## AlZnSc2 in No. 123, +1% biaxial strain in the (110) plane
SG4 results
volume per atom: 18.8 Å^3/atom